DFT results

At the TASK level, Ti₂HfSSe₅ (space group P3m1) shows a computed direct band gap of 0.277 eV.
At the HSE level, Sn₂HgBeAs₄ (space group I-4) shows a computed energy band gap of 0.45 eV.